- ScIn<sub>2</sub>AlO<sub>6</sub> in R3, #146, R3 ordering, 100% unlike pairs: LAK (remark: doubtful: it includes the strain energy of another functional's geometry) relative energy taking the R3 atomic ordering with 42% unlike-species pairs as zero -4.400 meV/atom